DFT results

rhombohedral Ti2W3Si2C7 (#160) (pressurized to 6 GPa) was studied in DFT (PBEsol) (remark: doubtful: the average over energy may be far from the value at the Fermi level itself, and can even change the other way), where its mean density of states in a window of roughly ±0.4 eV centred on E_F equals 0.394 states/eV per atom.
hexagonal SnAgU (#194) was studied in DFT (PBEsol), where its theoretical density equals 12.19 g cm⁻³, its average nearest-neighbor distance ⟨d_NN⟩ equals 2.891 Å, its unit-cell parameter a equals 5.029 Å, its c-axis length equals 5.782 Å and its ⟨d_NN⟩ (Sn site, 11-fold coordination) equals 3.086 Å.
Within TM, W3Mo2Ru3 (Pm) (at 5 GPa) is found to have a mean density of states in a window of roughly ±0.2 eV centred on E_F of 0.979 states/eV per atom.
monoclinic Ni3AgSb2Bi (#8) was studied in DFT (r2SCAN), where its mean density of states in a window of roughly ±0.2 eV centred on E_F equals 0.417 states/eV per atom.